{"formula": "AgCdBi", "sg": "C2/m, #12", "xc": "r2SCAN meta-GGA", "theoretical density [g/cm³]": 9.337, "average nearest-neighbour interatomic distance [Å]": 2.923, "lattice constant a [Å]": 8.679, "unit-cell parameter b [Å]": 4.859, "unit-cell edge length c [Å]": 8.151, "β (conventional cell) [°]": 117.3}
{"formula": "W3Te", "sg": "Pm-3n", "xc": "r2SCAN meta-GGA", "theoretical density [g/cm³]": 16.67, "average nearest-neighbour interatomic distance [Å]": 2.642, "lattice constant a [Å]": 5.133, "average W-site bond length (14 nearest neighbors) [Å]": 2.983}
{"formula": "PtRh2", "sg": "Cmcm, #63", "xc": "r2SCAN meta-GGA", "theoretical density [g/cm³]": 15.51, "average nearest-neighbour interatomic distance [Å]": 2.700, "lattice constant a [Å]": 8.137, "unit-cell parameter b [Å]": 4.695, "unit-cell edge length c [Å]": 4.495, "average Rh-site bond length (12 nearest neighbors) [Å]": 2.723}
{"formula": "Li2YLuSeS3", "sg": "Pm, #6", "xc": "r2SCAN meta-GGA", "theoretical density [g/cm³]": 4.563, "average nearest-neighbour interatomic distance [Å]": 2.695, "lattice constant a [Å]": 6.646, "unit-cell parameter b [Å]": 3.901, "unit-cell edge length c [Å]": 6.770, "β (conventional cell) [°]": 110.1}
{"formula": "Zr2VSi2", "sg": "P4/mbm, #127", "xc": "r2SCAN meta-GGA", "theoretical density [g/cm³]": 5.677, "average nearest-neighbour interatomic distance [Å]": 2.554, "lattice constant a [Å]": 6.671, "unit-cell edge length c [Å]": 3.807, "average Zr-site bond length (6 nearest neighbors) [Å]": 2.750}
{"formula": "CdHg2ZnS4", "sg": "Cm, #8", "xc": "r2SCAN meta-GGA", "theoretical density [g/cm³]": 6.095, "average nearest-neighbour interatomic distance [Å]": 2.442, "lattice constant a [Å]": 13.58, "unit-cell parameter b [Å]": 4.064, "unit-cell edge length c [Å]": 7.084, "β (conventional cell) [°]": 99.69}
{"formula": "NiGeN2", "sg": "P6_3/mmc, #194", "xc": "r2SCAN meta-GGA", "theoretical density [g/cm³]": 6.442, "average nearest-neighbour interatomic distance [Å]": 1.899, "lattice constant a [Å]": 2.890, "unit-cell edge length c [Å]": 11.36, "average Ni-site bond length (6 nearest neighbors) [Å]": 1.919}
{"formula": "Ta3RuCN3", "sg": "Pm, #6", "xc": "r2SCAN meta-GGA", "theoretical density [g/cm³]": 13.33, "average nearest-neighbour interatomic distance [Å]": 2.138, "lattice constant a [Å]": 5.245, "unit-cell parameter b [Å]": 2.929, "unit-cell edge length c [Å]": 5.673, "β (conventional cell) [°]": 93.78}
{"formula": "Mo3AsP2", "sg": "P-6m2, #187", "xc": "r2SCAN meta-GGA", "theoretical density [g/cm³]": 7.853, "average nearest-neighbour interatomic distance [Å]": 2.470, "lattice constant a [Å]": 3.267, "unit-cell edge length c [Å]": 9.717, "average Mo-site bond length (6 nearest neighbors) [Å]": 2.486}
{"formula": "IrPtNiAl3", "sg": "P4mm, #99", "xc": "r2SCAN meta-GGA", "theoretical density [g/cm³]": 11.04, "average nearest-neighbour interatomic distance [Å]": 2.552, "lattice constant a [Å]": 2.943, "unit-cell edge length c [Å]": 9.147, "average Ir-site bond length (8 nearest neighbors) [Å]": 2.593}
{"formula": "alpha-cristobalite germanium(IV) oxide", "xc": "r2SCAN meta-GGA", "theoretical density [g/cm³]": 3.935, "average nearest-neighbour interatomic distance [Å]": 1.745, "lattice constant a [Å]": 4.983, "unit-cell edge length c [Å]": 7.113, "average Ge-site bond length (4 nearest neighbors) [Å]": 1.745, "experimental value": "a = 4.99, c = 7.06 Å (α-cristobalite type); GeO2 (phase not stated): density 4.228 g/cm³ (given as specific gravity)"}
{"formula": "Ba4Zn2SbAsBi2", "sg": "Cm", "xc": "r2SCAN meta-GGA", "theoretical density [g/cm³]": 5.783, "average nearest-neighbour interatomic distance [Å]": 2.932, "lattice constant a [Å]": 19.98, "unit-cell parameter b [Å]": 4.695, "unit-cell edge length c [Å]": 7.929, "β (conventional cell) [°]": 90.06}
{"formula": "TaPt2", "sg": "I4/mmm, #139", "xc": "r2SCAN meta-GGA", "theoretical density [g/cm³]": 19.57, "average nearest-neighbour interatomic distance [Å]": 2.739, "mean nearest-neighbour (NN) distance of tantalum for a coordination number of 10 [Å]": 2.777}
{"formula": "AlPN2", "sg": "P-4m2, #115", "xc": "DFT (PBEsol)", "theoretical density [g/cm³]": 3.381, "average nearest-neighbour interatomic distance [Å]": 1.896, "lattice constant a [Å]": 3.330, "unit-cell edge length c [Å]": 3.808, "average P-site bond length (4 nearest neighbors) [Å]": 1.872}
{"formula": "sphalerite-type cadmium(II) telluride", "case": "biaxially strained by +2% in the (110) plane", "xc": "r2SCAN meta-GGA", "theoretical density [g/cm³]": 5.529, "average nearest-neighbour interatomic distance [Å]": 2.853, "shortest Te–X distance (X in the first shell) [Å]": 2.853, "longest center-to-vertex distance in the Te coordination polyhedron [Å]": 2.870, "perpendicular strain ε⊥ along the (110) normal [%]": -1.730, "experimental value": "unstrained CdTe (F-43m): density 5.85 g/cm³ (300 K)"}
{"formula": "Fr2NbSeCl5", "sg": "I4mm, #107", "xc": "HSE06 hybrid DFT", "theoretical density [g/cm³]": 4.175, "average nearest-neighbour interatomic distance [Å]": 2.722, "lattice constant a [Å]": 7.623, "unit-cell edge length c [Å]": 10.89, "average distance from the Cl site to the atoms in its nearest-neighbour shell [Å]": 2.447}
{"formula": "cubic BaMoO3", "case": "biaxially strained by +2.4% in the (001) plane", "xc": "r2SCAN meta-GGA", "theoretical density [g/cm³]": 6.877, "average nearest-neighbour interatomic distance [Å]": 2.195, "shortest O–X distance (X in the first shell) [Å]": 1.986, "longest center-to-vertex distance in the O coordination polyhedron [Å]": 2.068, "perpendicular strain ε⊥ along the (001) normal [%]": -1.674, "experimental value": "unstrained BaMoO3 (cubic perovskite, Pm-3m): density 7.08 g/cm³ (theoretical density)"}
{"formula": "Li3AsSe4", "sg": "P-43m, #215", "xc": "r2SCAN meta-GGA", "theoretical density [g/cm³]": 3.586, "average nearest-neighbour interatomic distance [Å]": 2.416, "lattice constant a [Å]": 5.755, "average Li-site bond length (4 nearest neighbors) [Å]": 2.548}
{"formula": "La3Y3Zn3Mg2Al", "sg": "Imm2, #44", "xc": "r2SCAN meta-GGA", "theoretical density [g/cm³]": 5.009, "average nearest-neighbour interatomic distance [Å]": 3.193, "lattice constant a [Å]": 5.284, "unit-cell parameter b [Å]": 15.96, "unit-cell edge length c [Å]": 7.508, "average Mg-site bond length (8 nearest neighbors) [Å]": 3.283}
{"formula": "Mg2BeHgZn2Te4S2", "sg": "P1, #1", "xc": "r2SCAN meta-GGA", "theoretical density [g/cm³]": 5.016, "average nearest-neighbour interatomic distance [Å]": 2.425, "lattice constant a [Å]": 5.991, "unit-cell parameter b [Å]": 6.016, "unit-cell edge length c [Å]": 9.303, "mean nearest-neighbour (NN) distance of tellurium for a coordination number of 4 [Å]": 2.678}
{"formula": "Ge3Pb3C2", "sg": "Cm, #8", "xc": "r2SCAN meta-GGA", "theoretical density [g/cm³]": 8.202, "average nearest-neighbour interatomic distance [Å]": 2.240, "unit-cell parameter b [Å]": 3.431, "unit-cell edge length c [Å]": 9.626, "β (conventional cell) [°]": 117.3, "average distance from the Pb site to the atoms in its nearest-neighbour shell [Å]": 2.310}
{"formula": "NbIr3", "sg": "Pm-3m, #221", "case": "biaxially strained by +1.5% in the (001) plane", "xc": "r2SCAN meta-GGA", "theoretical density [g/cm³]": 18.42, "average nearest-neighbour interatomic distance [Å]": 2.762, "shortest Ir–X distance (X in the first shell) [Å]": 2.762, "longest center-to-vertex distance in the Ir coordination polyhedron [Å]": 2.799, "perpendicular strain ε⊥ along the (001) normal [%]": -1.176, "experimental value": "unstrained NbIr3 (L12, Pm-3m): density 18.8 g/cm³"}
{"formula": "Ta3Ga", "sg": "Pmmn", "xc": "r2SCAN meta-GGA", "theoretical density [g/cm³]": 14.78, "average nearest-neighbour interatomic distance [Å]": 2.721, "lattice constant a [Å]": 4.683, "unit-cell parameter b [Å]": 5.525, "unit-cell edge length c [Å]": 5.322, "average Ta-site bond length (12 nearest neighbors) [Å]": 2.914}
{"formula": "RbIrTe2", "sg": "P63/mmc", "xc": "r2SCAN meta-GGA", "theoretical density [g/cm³]": 7.492, "average nearest-neighbour interatomic distance [Å]": 2.933, "lattice constant a [Å]": 4.129, "unit-cell edge length c [Å]": 16.00, "average Rb-site bond length (6 nearest neighbors) [Å]": 3.617}